Formula & Symmetry & Method & Remark & Result \\
\hline
Ir2ScTh & No. 225 & r2SCAN meta-GGA & - & volumetric mass density 13.67 g/cm³; cohesive energy 6.88 eV per atom; electronic DOS g(E_F) 0.511 per eV per atom \\
MnCoB2 & Pmc21 & r2SCAN meta-GGA & - & volumetric mass density 7.01 g/cm³; signed distance to the hull of all other phases (positive above) 63 meV/atom; cohesive energy 5.40 eV per atom; electronic DOS g(E_F) 0.39 per eV per atom \\
Mo2GaMnNiLi3O8 & No. 21 & r2SCAN+U & the magnetic order is undecided & total magnetic moment per atom 0.00 μB per atom \\
ScFe3MnBaO8 & No. 143 & r2SCAN+U & - & shear modulus 51 GPa; modulus of elasticity 136 GPa \\